Task: estimate the PBE+D4 result for the (11-20) surface of B2AsSb (space group No. 160) (t_film = 3.5 Å).
Answer: conduction band minimum below the vacuum level 3.94 eV

Q: What does PBEsol give for the (111) surface of diamond cubic Si (space group Fd-3m) (15.7 Å film, hydrogen-capped)?
A: The conduction band minimum below the vacuum level is 3.93 eV.

Task: estimate the PBEsol result for the (11-20) surface of GeSiC2 (space group No. 160) (4.7-Å-thick slab passivated with hydrogen).
Answer: conduction band minimum below the vacuum level 2.28 eV

Q: What does r2SCAN give for the (110) surface of cubic K2SiF6 (t_film = 8.8 Å)?
A: The conduction band minimum below the vacuum level is 1.08 eV.